First-principles data

Within r²SCAN+rVV10, PtIr3Ge2Si2 (Amm2, no. 38) (with the lattice vectors of PtNi3Ge2Si2) is found to have a density of states within about 0.2 eV of the Fermi level of 0.569 states/eV per atom.

Within SevenNet-0 (machine-learned potential), Sr2RuTaO6 (P4/mmm, no. 123) (+1.6% biaxial (001) strain at constant perpendicular cell length) is found to have an energy relative to the unstrained cell of 7.750 meV/atom and a mean in-plane stress, positive in tension of 5.724 GPa.

Ru3RhCo2Al6 (Cmmm, no. 65) was studied in DFT (PBEsol), where its volume equals 13 Å³ per atom.

Within MACE-MPA-0 (machine-learned potential), Pb2ZrTiO6 (P4/mmm) is found to have a shear modulus (Hill average) of 78.98 GPa, a Young's modulus (Hill average) of 204.5 GPa, an elastic constant C11 of 272.3 GPa, an elastic constant C12 of 122.6 GPa, an elastic constant C13 of 105.8 GPa and an elastic constant C33 of 283.2 GPa. As measured, PbZr0.5Ti0.5O3 (alloy) has a shear modulus of 30 GPa (ceramic, sample possibly porous).

Within DFT (PBE), Ta4NiAs (P4/mcc, no. 124) is found to have a formation energy of -0.3 eV per atom.

Al2PSb (R3m, no. 160) (ε_biax = -1% in the (0001) plane) was studied in HSE06 hybrid DFT, where its computed smallest direct gap equals 1.126 eV.

Within HSE06@PBE, hafnium germanate (HfGeO4) (Cmmm, no. 65) is found to have a computed band gap of 3.2 eV.

zinc monosulfide (ZnS) (P6_3mc, no. 186) (ε_biax = +1.6% in the (0001) plane) was studied in r2SCAN meta-GGA, where its hole mass (harmonic mean over directions) equals 0.436 m_e, its energy relative to the unstrained cell equals 4.904 meV/atom and its mean in-plane stress, positive in tension equals 2.592 GPa. Measurements on unstrained ZnS (wurtzite, P63mc) find a hole mass of 0.6 m_e.

Within PET-MAD-S 1.6 (machine-learned potential), LiMgF3 (Cmcm, no. 63) (remark: without LO-TO splitting) is found to have a highest zone-center phonon frequency of 539 cm⁻¹.

In3NAsSb (P3m1, no. 156) was studied in PET-MAD-S 1.6 (machine-learned potential), where its lowest optical phonon at the zone centre (negative if imaginary) equals 23.52 cm⁻¹.

Within DFT (PBE), a free-standing 2D crystal of copper monobromide (CuBr) is found to have a mean electron effective mass of 0.42 electron masses.

HgMg2S2Se (Imm2, no. 44) was studied in DFT (PBEsol), where its mean electron effective mass equals 0.18 electron masses.

Within MACE-MPA-0 (machine-learned potential), Zn2C (Fm-3m) is found to have a lowest optical phonon at the zone centre (negative if imaginary) of 133.7 cm⁻¹.

Ni2AsBi (P-6m2, no. 187) (+1.5% biaxial (0001) strain at constant perpendicular cell length) was studied in DFT (PBEsol), where its density of states within about 0.2 eV of the Fermi level equals 0.655 states/eV per atom, its mean Fermi velocity equals 5.307 10⁵ m/s, its energy relative to the unstrained cell equals 5.701 meV/atom and its mean in-plane stress, positive in tension equals 3.726 GPa.

Within DFT (PBEsol), Ag2In4Sn (I4mm) (+2.4% biaxial strain in the (100) plane) is found to have a volume of 23 Å³ per atom.

Pb2GaNbO6 (P4/mmm, no. 123) (ε_biax = -0.5% in the (100) plane) was studied in DFT (PBEsol) (remark: doubtful), where its mean electron effective mass equals 0.40 electron masses.

Within PBE+U, Eu2Rh5B4 (Fmmm, no. 69) is found to have a formation energy of -0.6 eV per atom.

PbRuP2 (R3m, no. 160) (at 8 GPa) was studied in DFT (PBE), where its density of states within about 0.2 eV of the Fermi level equals 0.568 states/eV per atom and its mean Fermi velocity equals 4.623 10⁵ m/s.

disilver telluride (Ag2Te) (F-43m, no. 216) (at 2 GPa) was studied in revPBE (remark: doubtful: the average over energy may be far from the value at the Fermi level itself, and can even change the other way), where its density of states within about 0.2 eV of the Fermi level equals 0.100 states/eV per atom.

Hf2GeSiO8 (I-4, no. 82) was studied in WC, where its mean electron effective mass equals 1.13 electron masses.

Within PBE+U, Sr3CaMn2O6 (Cm) is found to have a volume of 15 Å³ per atom.

Within DFT (PBE), Na2CuInP2 (P-4m2, no. 115) is found to have a density of 3.909 g/cm³, a mean distance to the nearest neighbour of 2.732 Å, a lattice constant a of 4.134 Å, a lattice constant c of 7.116 Å and a mean distance from the Cu site to its 12 nearest neighbours of 2.938 Å.

Within DFT (PBE), Pd3Bi2Se2 (C2/m) (+1% biaxial strain in the (100) plane) is found to have a volume of 23 Å³ per atom.

Within r2SCAN meta-GGA, In3Ga (Cmmm, no. 65) (remark: doubtful) is found to have a mean Fermi velocity of 11.17 10⁵ m/s.

A sheet of As4S3Te3 was studied in HSE06@PBE, where its electron affinity equals 4.5 eV.

PdGeO2 (R-3m, no. 166) was studied in r2SCAN meta-GGA, where its density of states within about 0.2 eV of the Fermi level equals 0.591 states/eV per atom and its mean Fermi velocity equals 2.513 10⁵ m/s.

Within vdW-DF-cx, KLuIrO4 (I4mm, no. 107) is found to have a density of states within about 0.2 eV of the Fermi level of 0.681 states/eV per atom.

Within WC, holmium diboride (HoB2) (P6/mmm, no. 191) (ε_biax = -2% in the (0001) plane) (remark: doubtful) is found to have a density of states within about 0.2 eV of the Fermi level of 4.492 states/eV per atom and a spin polarisation near the Fermi level of -91.21 %.

Within r2SCAN meta-GGA, a free-standing 2D crystal of BiGe2SbS5 (ε_biax = +2.25% in plane) (remark: doubtful) is found to have an electron affinity of 5.2 eV.

HfSiO4 (P2) was studied in SCAN (remark: doubtful: it includes the strain energy of another functional's geometry), where its formation energy equals -3.3 eV per atom. When HfSiO4 (hafnon (zircon structure), I41/amd) is measured, the formation enthalpy is -2050.6 kJ/mol (298 K, drop solution calorimetry).

Within DFT (PBEsol), Cd3Hg3S4Se2 (Cm, no. 8) (+0.8% uniaxial strain parallel to [100]) is found to have a computed band gap of 0.0 eV.

Within PBE+D3(BJ), ZrTiS4 (P-6m2) (remark: doubtful) is found to have a density of states within about 0.2 eV of the Fermi level of 0.293 states/eV per atom.